1. WSTe [P-6m2]: PBE+D3(BJ) (remark: doubtful: the gap is so narrow that the bands may be crossed or inverted) calculated minimum vertical band gap 0.203 eV